Calculated properties

With rev-vdW-DF2, we obtain for rhombohedral CSi₈Sn in R3m, rhombohedral (remark: doubtful: it includes the strain energy of another functional's geometry) a formation energy of 0.28 eV per atom.